Relaxed structures from a DFT study of Rh on Ta's site at the 1/2⟨111⟩ 71° mixed dislocation in Ta (Im-3m)

They can include metastable forms and reference structures, such as a clean host or a free molecule. Learned potentials proposed many of the starting structures, and made any amorphous part.

The defect in the dipole's cell (RhTa413), relaxed in PBEsol with the first 225 atoms held:
414
Lattice="30.8487 0 -0.4737 1.2608 27.9065 0.4453 0 0 8.5265" pbc="T T T"
Ta 18.21 3.347 -0.18
Ta 26.488 3.178 -0.105
Ta 22.396 5.496 -0.124
Ta 30.56 5.538 -0.113
Ta 26.447 7.771 -0.126
Ta 18.468 7.927 -0.065
Ta 14.782 10.532 0.032
Ta 14.874 15.332 0.028
Ta 7.152 10.682 0.148
Ta 10.999 13.112 0.087
Ta 3.541 8.005 0.234
Ta 10.897 8.396 0.165
Ta 4.018 3.467 0.433
Ta 8.194 5.916 0.442
Ta 8.321 1.388 0.553
Ta 16.731 1.161 0.71
Ta 12.544 3.618 0.685
Ta 20.988 3.244 0.791
Ta 25.112 5.465 0.83
Ta 16.938 5.655 0.817
Ta 29.119 7.811 0.797
Ta 29.246 3.231 0.864
Ta 21.11 7.844 0.857
Ta 17.312 10.373 0.935
Ta 13.34 8.198 1.018
Ta 13.573 13.009 0.996
Ta 13.613 17.757 0.997
Ta 9.647 20.142 1.04
Ta 13.698 22.417 1.038
Ta 9.606 24.735 1.019
Ta 5.402 26.893 0.951
Ta 6.077 8.172 1.098
Ta 9.707 10.812 1.052
Ta 9.69 15.467 1.05
Ta 13.751 26.983 1.077
Ta 2.459 5.63 1.303
Ta 2.677 1.157 1.415
Ta 6.875 3.611 1.431
Ta 11.108 1.388 1.567
Ta 19.551 1.027 1.691
Ta 15.388 3.482 1.689
Ta 11.217 5.923 1.664
Ta 23.741 3.183 1.763
Ta 27.831 5.48 1.782
Ta 19.676 5.563 1.765
Ta 23.771 7.785 1.788
Ta 19.88 10.25 1.843
Ta 15.867 8.04 1.885
Ta 8.526 8.387 1.937
Ta 16.119 12.861 1.906
Ta 16.213 17.662 1.913
Ta 8.203 26.988 1.936
Ta 12.26 10.707 1.957
Ta 8.401 13.1 2.016
Ta 12.291 15.434 1.957
Ta 8.356 17.796 2.011
Ta 12.322 20.127 1.968
Ta 16.417 22.349 1.992
Ta 8.263 22.433 1.974
Ta 12.353 24.729 1.994
Ta 4.626 10.489 2.079
Ta 16.543 26.885 2.065
Ta 0.925 7.888 2.187
Ta 1.184 3.33 2.306
Ta 5.258 5.752 2.266
Ta 5.515 1.293 2.397
Ta 9.711 3.66 2.478
Ta 13.907 1.295 2.568
Ta 26.488 3.178 2.737
Ta 18.21 3.347 2.662
Ta 22.396 5.496 2.718
Ta 30.56 5.538 2.73
Ta 14.147 5.773 2.69
Ta 26.447 7.771 2.716
Ta 18.468 7.927 2.778
Ta 14.782 10.532 2.874
Ta 10.998 13.112 2.929
Ta 14.874 15.332 2.871
Ta 10.988 17.809 2.925
Ta 14.983 20.069 2.899
Ta 10.982 22.448 2.926
Ta 6.848 24.683 2.892
Ta 10.978 27.022 2.926
Ta 10.897 8.396 3.007
Ta 7.152 10.682 2.99
Ta 15.106 24.668 2.965
Ta 3.541 8.005 3.076
Ta 4.018 3.467 3.275
Ta 8.194 5.916 3.284
Ta 8.321 1.388 3.396
Ta 12.544 3.618 3.527
Ta 16.731 1.161 3.552
Ta 20.988 3.244 3.633
Ta 29.119 7.81 3.639
Ta 29.246 3.231 3.706
Ta 25.112 5.465 3.672
Ta 16.938 5.655 3.659
Ta 21.11 7.844 3.699
Ta 17.312 10.373 3.777
Ta 13.573 13.009 3.838
Ta 13.613 17.757 3.839
Ta 5.402 26.893 3.793
Ta 6.078 8.172 3.94
Ta 13.341 8.199 3.86
Ta 9.707 10.812 3.894
Ta 9.69 15.466 3.893
Ta 9.647 20.142 3.882
Ta 13.698 22.417 3.88
Ta 9.606 24.735 3.861
Ta 13.751 26.983 3.919
Ta 2.459 5.63 4.145
Ta 2.677 1.157 4.257
Ta 6.875 3.611 4.273
Ta 11.108 1.388 4.409
Ta 19.551 1.027 4.533
Ta 15.388 3.482 4.531
Ta 11.216 5.923 4.506
Ta 23.74 3.183 4.605
Ta 27.831 5.48 4.624
Ta 19.676 5.563 4.607
Ta 23.771 7.785 4.63
Ta 15.867 8.04 4.727
Ta 19.88 10.25 4.685
Ta 16.119 12.861 4.748
Ta 8.527 8.387 4.779
Ta 12.26 10.707 4.799
Ta 12.291 15.434 4.799
Ta 16.213 17.662 4.755
Ta 12.322 20.127 4.81
Ta 16.417 22.349 4.834
Ta 8.263 22.433 4.816
Ta 12.353 24.729 4.836
Ta 8.203 26.988 4.778
Ta 4.626 10.489 4.921
Ta 8.401 13.1 4.858
Ta 8.356 17.796 4.853
Ta 16.543 26.885 4.907
Ta 0.925 7.888 5.029
Ta 1.184 3.33 5.148
Ta 5.258 5.752 5.108
Ta 5.515 1.293 5.239
Ta 9.711 3.66 5.32
Ta 13.907 1.295 5.41
Ta 18.21 3.347 5.504
Ta 14.147 5.773 5.532
Ta 26.488 3.178 5.58
Ta 22.396 5.496 5.561
Ta 30.56 5.538 5.572
Ta 26.447 7.771 5.558
Ta 18.468 7.927 5.62
Ta 14.782 10.532 5.716
Ta 14.874 15.332 5.713
Ta 14.984 20.069 5.741
Ta 6.848 24.683 5.734
Ta 10.897 8.396 5.849
Ta 7.152 10.682 5.833
Ta 10.999 13.113 5.771
Ta 10.988 17.809 5.767
Ta 10.982 22.448 5.768
Ta 15.106 24.668 5.807
Ta 10.978 27.022 5.768
Ta 3.541 8.005 5.918
Ta 4.018 3.467 6.117
Ta 8.194 5.916 6.127
Ta 8.321 1.388 6.238
Ta 16.731 1.161 6.394
Ta 12.544 3.618 6.369
Ta 20.988 3.244 6.476
Ta 29.246 3.231 6.548
Ta 25.112 5.465 6.514
Ta 16.938 5.655 6.501
Ta 21.11 7.843 6.541
Ta 29.119 7.811 6.482
Ta 17.312 10.373 6.619
Ta 5.402 26.893 6.635
Ta 13.341 8.198 6.702
Ta 9.707 10.812 6.736
Ta 13.573 13.009 6.68
Ta 9.69 15.467 6.735
Ta 13.613 17.757 6.681
Ta 9.647 20.142 6.724
Ta 13.698 22.417 6.722
Ta 9.606 24.735 6.703
Ta 6.077 8.172 6.782
Ta 13.751 26.983 6.761
Ta 2.459 5.63 6.987
Ta 2.677 1.157 7.099
Ta 6.875 3.611 7.115
Ta 11.108 1.388 7.251
Ta 11.217 5.923 7.347
Ta 19.551 1.027 7.376
Ta 23.741 3.183 7.447
Ta 15.388 3.482 7.373
Ta 19.676 5.563 7.45
Ta 27.831 5.48 7.467
Ta 23.771 7.785 7.473
Ta 19.88 10.25 7.527
Ta 15.867 8.04 7.57
Ta 8.527 8.387 7.621
Ta 12.26 10.707 7.641
Ta 16.119 12.861 7.591
Ta 12.291 15.434 7.642
Ta 16.213 17.662 7.598
Ta 8.203 26.988 7.62
Ta 8.401 13.1 7.7
Ta 8.356 17.796 7.695
Ta 12.322 20.127 7.653
Ta 16.417 22.349 7.676
Ta 8.263 22.433 7.659
Ta 12.353 24.729 7.678
Ta 16.543 26.885 7.75
Ta 4.626 10.49 7.763
Ta 0.925 7.888 7.871
Ta 1.184 3.33 7.99
Ta 5.258 5.752 7.95
Ta 5.515 1.293 8.081
Ta 9.712 3.66 8.162
Ta 13.907 1.295 8.252
Ta 14.147 5.772 8.374
Ta 10.988 17.809 8.61
Ta 14.983 20.069 8.584
Ta 10.982 22.448 8.611
Ta 6.848 24.683 8.577
Ta 15.106 24.668 8.65
Ta 10.978 27.022 8.611
Ta 22.347 0.926 -0.165
Ta 30.35 10.196 -0.192
Ta 30.263 14.943 -0.206
Ta 22.48 10.158 -0.083
Ta 26.4 12.452 -0.135
Ta 22.524 14.918 -0.079
Ta 30.686 1.015 -0.037
Ta 18.662 12.716 -0.026
Ta 7.092 15.406 0.147
Ta 19.147 22.257 0.1
Ta 3.279 12.803 0.207
Ta 23.537 24.296 0.228
Ta 19.36 26.753 0.204
Ta 27.856 21.947 0.448
Ta 27.772 26.506 0.358
Ta 25.228 19.544 0.749
Ta 25.117 0.884 0.827
Ta 25.102 10.106 0.832
Ta 28.999 12.506 0.767
Ta 25.091 14.813 0.825
Ta 28.961 17.195 0.776
Ta 21.219 12.586 0.886
Ta 17.436 15.2 0.941
Ta 21.327 17.395 0.886
Ta 17.626 19.983 0.982
Ta 5.534 22.377 1.026
Ta 1.211 24.435 0.95
Ta 5.828 12.969 1.111
Ta 5.739 17.721 1.105
Ta 1.696 19.916 1.144
Ta 21.926 22.142 1.066
Ta 17.877 24.568 1.093
Ta 2.086 10.32 1.183
Ta 1.963 15.121 1.176
Ta 22.187 26.62 1.188
Ta 26.387 24.225 1.27
Ta 30.566 26.607 1.361
Ta 30.828 22.143 1.484
Ta 27.733 10.118 1.744
Ta 27.681 14.812 1.737
Ta 31.471 17.436 1.666
Ta 27.889 0.92 1.819
Ta 23.8 12.489 1.799
Ta 23.846 17.23 1.803
Ta 27.587 19.483 1.766
Ta 19.981 15.059 1.851
Ta 20.234 19.873 1.881
Ta 4.056 24.584 1.924
Ta 4.316 20.028 2.042
Ta 0.728 12.635 2.145
Ta 4.514 15.279 2.081
Ta 24.85 21.986 2.078
Ta 20.695 24.435 2.066
Ta 24.991 26.516 2.184
Ta 29.209 24.279 2.32
Ta 30.271 14.937 2.644
Ta 30.003 19.735 2.645
Ta 22.346 0.928 2.678
Ta 30.351 10.193 2.651
Ta 26.399 12.45 2.705
Ta 26.394 17.116 2.703
Ta 30.687 1.018 2.806
Ta 22.48 10.159 2.758
Ta 18.662 12.716 2.816
Ta 22.523 14.919 2.762
Ta 18.785 17.541 2.823
Ta 22.767 19.729 2.756
Ta 2.559 26.754 2.814
Ta 2.787 22.284 2.926
Ta 19.148 22.256 2.941
Ta 3.281 12.8 3.049
Ta 7.091 15.407 2.989
Ta 3.161 17.596 3.046
Ta 6.973 20.104 2.958
Ta 19.361 26.751 3.046
Ta 23.545 24.291 3.07
Ta 27.773 26.512 3.201
Ta 27.878 21.966 3.306
Ta 28.999 12.505 3.61
Ta 28.947 17.216 3.601
Ta 25.231 19.537 3.609
Ta 25.118 0.885 3.67
Ta 25.104 10.106 3.674
Ta 21.218 12.586 3.729
Ta 25.092 14.809 3.667
Ta 21.322 17.392 3.73
Ta 17.436 15.201 3.783
Ta 17.632 19.983 3.825
Ta 1.215 24.439 3.792
Ta 5.742 17.72 3.948
Ta 21.924 22.147 3.904
Ta 5.535 22.378 3.869
Ta 17.879 24.567 3.935
Ta 2.086 10.319 4.025
Ta 5.829 12.969 3.953
Ta 1.967 15.119 4.019
Ta 1.711 19.911 3.988
Ta 22.191 26.616 4.029
Ta 26.382 24.231 4.11
Ta 30.57 26.607 4.203
Ta 30.825 22.148 4.328
Ta 31.468 17.427 4.515
Ta 27.735 10.119 4.588
Ta 23.8 12.488 4.641
Ta 27.695 14.812 4.581
Ta 23.843 17.237 4.647
Ta 27.605 19.474 4.648
Ta 27.89 0.918 4.662
Ta 19.982 15.059 4.694
Ta 20.244 19.876 4.729
Ta 4.056 24.584 4.766
Ta 4.514 15.278 4.924
Ta 4.317 20.028 4.884
Ta 24.832 21.988 4.927
Ta 20.694 24.439 4.908
Ta 0.729 12.639 4.986
Ta 24.994 26.515 5.027
Ta 29.196 24.271 5.162
Ta 22.346 0.928 5.52
Ta 30.352 10.195 5.493
Ta 26.399 12.453 5.548
Ta 30.264 14.945 5.485
Ta 26.37 17.097 5.546
Ta 30.031 19.743 5.507
Ta 30.687 1.016 5.648
Ta 22.481 10.16 5.601
Ta 22.527 14.923 5.605
Ta 22.799 19.738 5.605
Ta 18.663 12.716 5.658
Ta 18.789 17.542 5.667
Ta 2.561 26.754 5.656
Ta 7.091 15.407 5.831
Ta 6.973 20.104 5.801
Ta 2.785 22.285 5.766
Ta 19.148 22.256 5.783
Ta 3.281 12.799 5.892
Ta 3.156 17.598 5.887
Ta 23.542 24.297 5.91
Ta 19.359 26.754 5.888
Ta 27.771 26.509 6.044
Ta 27.904 21.919 6.184
Ta 28.93 17.235 6.449
Ta 25.118 0.884 6.512
Ta 25.105 10.108 6.516
Ta 28.999 12.508 6.451
Ta 25.094 14.814 6.518
Ta 25.302 19.568 6.487
Ta 21.221 12.589 6.57
Ta 17.435 15.2 6.625
Ta 21.327 17.4 6.571
Ta 1.213 24.438 6.632
Ta 17.625 19.982 6.666
Ta 21.918 22.146 6.744
Ta 5.534 22.377 6.71
Ta 5.829 12.97 6.796
Ta 5.738 17.721 6.79
Ta 1.703 19.909 6.839
Ta 17.879 24.568 6.778
Ta 2.086 10.318 6.867
Ta 1.965 15.116 6.86
Ta 26.389 24.213 6.949
Ta 22.187 26.62 6.871
Ta 30.564 26.603 7.045
Ta 30.823 22.145 7.172
Ta 27.734 10.12 7.429
Ta 27.687 14.817 7.424
Ta 31.455 17.435 7.356
Ta 27.889 0.917 7.503
Ta 23.8 12.489 7.483
Ta 19.982 15.06 7.535
Ta 23.861 17.245 7.488
Rh 27.621 19.367 7.452
Ta 20.231 19.877 7.565
Ta 4.054 24.583 7.608
Ta 4.322 20.03 7.728
Ta 0.727 12.639 7.83
Ta 4.513 15.28 7.766
Ta 24.782 22.022 7.763
Ta 20.692 24.437 7.751
Ta 24.994 26.513 7.867
Ta 29.19 24.26 8.005
Ta 29.972 19.736 8.317
Ta 26.404 17.125 8.389
Ta 22.778 19.731 8.434
Ta 18.788 17.542 8.509
Ta 2.559 26.752 8.498
Ta 6.976 20.104 8.644
Ta 2.791 22.285 8.611
Ta 3.158 17.602 8.731

The defect in the dipole's cell (RhTa413), relaxed in PBEsol with the first 219 atoms held:
414
Lattice="30.8487 0 -0.4737 1.2608 27.9065 0.4453 0 0 8.5265" pbc="T T T"
Ta 18.21 3.347 -0.18
Ta 30.353 10.195 -0.191
Ta 26.488 3.178 -0.105
Ta 22.396 5.496 -0.124
Ta 30.56 5.538 -0.113
Ta 26.447 7.771 -0.126
Ta 18.468 7.927 -0.065
Ta 30.692 1.021 -0.037
Ta 14.782 10.532 0.032
Ta 7.152 10.682 0.148
Ta 10.999 13.112 0.087
Ta 7.092 15.407 0.147
Ta 3.541 8.005 0.234
Ta 10.897 8.396 0.165
Ta 3.28 12.8 0.208
Ta 4.018 3.467 0.433
Ta 8.194 5.916 0.442
Ta 8.321 1.388 0.553
Ta 12.544 3.618 0.685
Ta 20.988 3.244 0.791
Ta 25.112 5.465 0.83
Ta 16.938 5.655 0.817
Ta 29.119 7.811 0.797
Ta 29.246 3.231 0.864
Ta 21.11 7.844 0.857
Ta 13.34 8.198 1.018
Ta 9.647 20.142 1.04
Ta 5.534 22.376 1.026
Ta 9.606 24.735 1.019
Ta 5.402 26.893 0.951
Ta 6.077 8.172 1.098
Ta 9.707 10.812 1.052
Ta 5.829 12.969 1.112
Ta 9.69 15.467 1.05
Ta 5.74 17.719 1.105
Ta 13.751 26.983 1.077
Ta 2.086 10.318 1.183
Ta 2.459 5.63 1.303
Ta 2.677 1.157 1.415
Ta 6.875 3.611 1.431
Ta 11.108 1.388 1.567
Ta 15.388 3.482 1.689
Ta 11.217 5.923 1.664
Ta 23.741 3.183 1.763
Ta 27.831 5.48 1.782
Ta 19.676 5.563 1.765
Ta 23.771 7.785 1.788
Ta 15.867 8.04 1.885
Ta 8.526 8.387 1.937
Ta 4.061 24.584 1.924
Ta 8.203 26.988 1.936
Ta 12.26 10.707 1.957
Ta 8.401 13.1 2.016
Ta 8.356 17.796 2.011
Ta 4.319 20.026 2.043
Ta 8.263 22.433 1.974
Ta 12.353 24.729 1.994
Ta 4.626 10.489 2.079
Ta 4.515 15.278 2.082
Ta 0.925 7.888 2.187
Ta 1.184 3.33 2.306
Ta 5.258 5.752 2.266
Ta 5.515 1.293 2.397
Ta 9.711 3.66 2.478
Ta 13.907 1.295 2.568
Ta 26.488 3.178 2.737
Ta 18.21 3.347 2.662
Ta 22.396 5.496 2.718
Ta 30.56 5.538 2.73
Ta 14.147 5.773 2.69
Ta 26.447 7.771 2.716
Ta 30.353 10.195 2.651
Ta 30.692 1.021 2.806
Ta 18.468 7.927 2.778
Ta 2.568 26.757 2.815
Ta 14.782 10.532 2.874
Ta 10.998 13.112 2.929
Ta 10.988 17.809 2.925
Ta 10.982 22.448 2.926
Ta 6.848 24.683 2.892
Ta 10.978 27.022 2.926
Ta 10.897 8.396 3.007
Ta 7.152 10.682 2.99
Ta 7.092 15.407 2.989
Ta 3.157 17.596 3.046
Ta 6.974 20.103 2.959
Ta 3.541 8.005 3.076
Ta 3.28 12.8 3.051
Ta 4.018 3.467 3.275
Ta 8.194 5.916 3.284
Ta 8.321 1.388 3.396
Ta 12.544 3.618 3.527
Ta 20.988 3.244 3.633
Ta 29.119 7.81 3.639
Ta 29.246 3.231 3.706
Ta 25.112 5.465 3.672
Ta 16.938 5.655 3.659
Ta 21.11 7.844 3.699
Ta 5.402 26.893 3.793
Ta 6.078 8.172 3.94
Ta 13.341 8.199 3.86
Ta 9.707 10.812 3.894
Ta 9.69 15.466 3.893
Ta 5.74 17.719 3.947
Ta 9.647 20.142 3.882
Ta 5.534 22.376 3.869
Ta 9.606 24.735 3.861
Ta 13.751 26.983 3.919
Ta 2.086 10.318 4.026
Ta 5.829 12.969 3.954
Ta 2.459 5.63 4.145
Ta 2.677 1.157 4.257
Ta 6.875 3.611 4.273
Ta 11.108 1.388 4.409
Ta 15.388 3.482 4.531
Ta 11.216 5.923 4.506
Ta 23.74 3.183 4.605
Ta 27.831 5.48 4.624
Ta 19.676 5.563 4.607
Ta 23.771 7.785 4.63
Ta 15.867 8.04 4.727
Ta 8.527 8.387 4.779
Ta 12.26 10.707 4.799
Ta 8.263 22.433 4.816
Ta 4.061 24.584 4.767
Ta 12.353 24.729 4.836
Ta 8.203 26.988 4.778
Ta 4.626 10.489 4.921
Ta 8.401 13.1 4.858
Ta 4.515 15.278 4.924
Ta 8.356 17.796 4.853
Ta 4.319 20.026 4.885
Ta 0.925 7.888 5.029
Ta 1.184 3.33 5.148
Ta 5.258 5.752 5.108
Ta 5.515 1.293 5.239
Ta 9.711 3.66 5.32
Ta 13.907 1.295 5.41
Ta 18.21 3.347 5.504
Ta 14.147 5.773 5.532
Ta 30.353 10.195 5.493
Ta 30.692 1.021 5.648
Ta 26.488 3.178 5.58
Ta 22.396 5.496 5.561
Ta 30.56 5.538 5.572
Ta 26.447 7.771 5.558
Ta 18.468 7.927 5.62
Ta 14.782 10.532 5.716
Ta 6.848 24.683 5.734
Ta 2.568 26.757 5.657
Ta 10.897 8.396 5.849
Ta 7.152 10.682 5.833
Ta 10.999 13.113 5.771
Ta 7.092 15.407 5.831
Ta 10.988 17.809 5.767
Ta 6.974 20.103 5.801
Ta 10.982 22.448 5.768
Ta 10.978 27.022 5.768
Ta 3.541 8.005 5.918
Ta 3.28 12.8 5.893
Ta 3.157 17.596 5.889
Ta 4.018 3.467 6.117
Ta 8.194 5.916 6.127
Ta 8.321 1.388 6.238
Ta 12.544 3.618 6.369
Ta 20.988 3.244 6.476
Ta 29.246 3.231 6.548
Ta 25.112 5.465 6.514
Ta 16.938 5.655 6.501
Ta 21.11 7.843 6.541
Ta 29.119 7.811 6.482
Ta 5.402 26.893 6.635
Ta 13.341 8.198 6.702
Ta 9.707 10.812 6.736
Ta 9.69 15.467 6.735
Ta 9.647 20.142 6.724
Ta 5.534 22.376 6.711
Ta 9.606 24.735 6.703
Ta 6.077 8.172 6.782
Ta 5.829 12.969 6.796
Ta 5.74 17.719 6.789
Ta 13.751 26.983 6.761
Ta 2.086 10.318 6.868
Ta 2.459 5.63 6.987
Ta 2.677 1.157 7.099
Ta 6.875 3.611 7.115
Ta 11.108 1.388 7.251
Ta 11.217 5.923 7.347
Ta 23.741 3.183 7.447
Ta 15.388 3.482 7.373
Ta 19.676 5.563 7.45
Ta 27.831 5.48 7.467
Ta 23.771 7.785 7.473
Ta 15.867 8.04 7.57
Ta 8.527 8.387 7.621
Ta 12.26 10.707 7.641
Ta 4.061 24.584 7.609
Ta 8.203 26.988 7.62
Ta 8.401 13.1 7.7
Ta 8.356 17.796 7.695
Ta 4.319 20.026 7.727
Ta 8.263 22.433 7.659
Ta 12.353 24.729 7.678
Ta 4.626 10.49 7.763
Ta 4.515 15.278 7.767
Ta 0.925 7.888 7.871
Ta 1.184 3.33 7.99
Ta 5.258 5.752 7.95
Ta 5.515 1.293 8.081
Ta 9.712 3.66 8.162
Ta 13.907 1.295 8.252
Ta 14.147 5.772 8.374
Ta 2.568 26.757 8.5
Ta 10.988 17.809 8.61
Ta 6.974 20.103 8.643
Ta 10.982 22.448 8.611
Ta 6.848 24.683 8.577
Ta 10.978 27.022 8.611
Ta 3.157 17.596 8.731
Ta 22.342 0.923 -0.156
Ta 30.254 14.959 -0.196
Ta 22.482 10.153 -0.086
Ta 26.405 12.455 -0.137
Ta 22.516 14.891 -0.093
Ta 18.658 12.711 -0.032
Ta 19.198 22.23 0.089
Ta 19.383 26.73 0.205
Ta 23.56 24.267 0.271
Ta 27.778 26.533 0.374
Ta 27.953 22.017 0.511
Ta 16.737 1.155 0.709
Ta 25.113 0.893 0.836
Ta 25.106 10.106 0.83
Ta 29.001 12.518 0.768
Ta 25.096 14.809 0.82
Ta 28.916 17.259 0.77
Ta 25.011 19.555 0.773
Ta 17.312 10.371 0.934
Ta 21.219 12.574 0.88
Ta 17.423 15.196 0.933
Ta 21.308 17.368 0.865
Ta 13.571 13.01 0.995
Ta 13.611 17.761 0.993
Ta 17.626 19.983 0.957
Ta 22.053 22.021 1.033
Ta 13.702 22.421 1.036
Ta 1.239 24.449 0.961
Ta 17.915 24.55 1.094
Ta 1.958 15.119 1.181
Ta 1.695 19.908 1.15
Ta 22.193 26.597 1.199
Ta 26.413 24.268 1.308
Ta 30.588 26.627 1.366
Ta 30.851 22.16 1.501
Ta 19.553 1.022 1.694
Ta 27.737 10.123 1.745
Ta 27.686 14.835 1.74
Ta 31.45 17.438 1.678
Ta 27.891 0.928 1.824
Ta 19.88 10.248 1.841
Ta 23.805 12.48 1.794
Ta 19.966 15.045 1.837
Ta 23.829 17.181 1.791
Ta 27.474 19.567 1.811
Ta 20.196 19.851 1.838
Ta 16.115 12.859 1.903
Ta 16.208 17.666 1.903
Ta 12.289 15.435 1.956
Ta 12.324 20.13 1.966
Ta 16.432 22.351 1.985
Ta 0.726 12.642 2.15
Ta 20.754 24.386 2.071
Ta 16.557 26.879 2.066
Ta 25.043 22.012 2.191
Ta 24.985 26.523 2.209
Ta 29.246 24.316 2.345
Ta 30.255 14.959 2.645
Ta 29.968 19.753 2.645
Ta 22.341 0.926 2.687
Ta 26.406 12.456 2.704
Ta 26.37 17.138 2.699
Ta 22.702 19.651 2.69
Ta 22.482 10.155 2.755
Ta 18.657 12.711 2.812
Ta 22.513 14.893 2.751
Ta 18.77 17.533 2.806
Ta 14.871 15.333 2.866
Ta 14.985 20.076 2.892
Ta 19.188 22.24 2.928
Ta 2.79 22.279 2.929
Ta 15.119 24.667 2.964
Ta 19.381 26.734 3.046
Ta 23.565 24.285 3.106
Ta 27.777 26.534 3.219
Ta 27.957 22.018 3.352
Ta 16.737 1.156 3.551
Ta 29.002 12.516 3.609
Ta 28.924 17.251 3.611
Ta 25.128 19.526 3.625
Ta 25.113 0.894 3.679
Ta 25.108 10.105 3.672
Ta 21.219 12.575 3.721
Ta 25.097 14.808 3.67
Ta 21.294 17.358 3.712
Ta 17.312 10.371 3.776
Ta 13.571 13.009 3.837
Ta 17.424 15.199 3.774
Ta 13.608 17.76 3.834
Ta 17.617 19.989 3.807
Ta 1.237 24.449 3.804
Ta 22 22.098 3.908
Ta 13.7 22.422 3.877
Ta 17.911 24.554 3.933
Ta 1.958 15.12 4.023
Ta 1.686 19.908 3.989
Ta 22.192 26.602 4.038
Ta 26.397 24.257 4.151
Ta 30.585 26.625 4.208
Ta 30.846 22.162 4.34
Ta 19.553 1.022 4.537
Ta 31.456 17.436 4.52
Ta 27.738 10.121 4.587
Ta 23.804 12.478 4.637
Ta 27.688 14.831 4.583
Ta 23.814 17.199 4.636
Ta 27.89 0.927 4.667
Ta 19.88 10.246 4.683
Ta 16.115 12.86 4.746
Ta 19.96 15.037 4.679
Ta 16.202 17.664 4.744
Ta 27.53 19.548 4.662
Ta 20.227 19.85 4.696
Ta 12.289 15.434 4.797
Ta 12.322 20.13 4.808
Ta 16.425 22.354 4.827
Ta 20.729 24.409 4.913
Ta 16.555 26.881 4.908
Ta 0.727 12.642 4.991
Ta 24.917 21.983 5.017
Ta 24.981 26.521 5.05
Ta 29.234 24.308 5.188
Ta 22.341 0.925 5.53
Ta 26.404 12.456 5.546
Ta 30.255 14.959 5.489
Ta 26.369 17.126 5.544
Ta 29.988 19.755 5.495
Ta 22.483 10.153 5.599
Ta 22.52 14.891 5.595
Ta 22.723 19.662 5.576
Ta 18.657 12.707 5.653
Ta 14.869 15.333 5.708
Ta 18.764 17.539 5.653
Ta 14.982 20.076 5.733
Ta 19.178 22.236 5.775
Ta 2.789 22.279 5.77
Ta 15.117 24.668 5.807
Ta 23.551 24.272 5.948
Ta 19.376 26.739 5.888
Ta 27.771 26.528 6.057
Ta 27.915 22.004 6.196
Ta 16.737 1.154 6.394
Ta 25.112 0.891 6.521
Ta 25.108 10.105 6.514
Ta 29 12.515 6.453
Ta 25.099 14.805 6.512
Ta 21.284 17.336 6.541
Ta 28.919 17.254 6.456
Ta 25.145 19.516 6.472
Ta 17.311 10.372 6.618
Ta 21.217 12.571 6.565
Ta 17.424 15.198 6.617
Ta 17.616 19.987 6.647
Ta 1.237 24.448 6.646
Ta 13.572 13.009 6.679
Ta 13.609 17.761 6.678
Ta 21.974 22.088 6.749
Ta 13.701 22.42 6.72
Ta 1.694 19.907 6.833
Ta 17.914 24.549 6.778
Ta 1.958 15.119 6.864
Ta 22.189 26.597 6.882
Ta 26.398 24.255 6.991
Ta 30.583 26.624 7.049
Ta 30.845 22.163 7.184
Ta 19.553 1.018 7.379
Ta 27.738 10.121 7.429
Ta 27.689 14.829 7.425
Ta 31.452 17.435 7.363
Ta 27.89 0.927 7.508
Ta 19.88 10.248 7.526
Ta 23.804 12.477 7.478
Ta 19.965 15.041 7.527
Ta 23.813 17.181 7.467
Ta 27.506 19.55 7.53
Ta 20.214 19.843 7.538
Ta 16.117 12.861 7.588
Ta 12.288 15.434 7.64
Ta 16.203 17.666 7.587
Ta 12.32 20.13 7.65
Ta 16.422 22.352 7.669
Ta 0.726 12.642 7.834
Ta 20.745 24.387 7.762
Ta 16.556 26.877 7.751
Ta 24.933 21.999 7.855
Ta 24.982 26.514 7.891
Ta 29.24 24.311 8.029
Ta 29.985 19.755 8.337
Ta 26.352 17.138 8.388
Rh 22.656 19.545 8.354
Ta 18.777 17.533 8.491
Ta 14.87 15.334 8.55
Ta 14.98 20.076 8.577
Ta 2.789 22.28 8.613
Ta 15.118 24.666 8.648
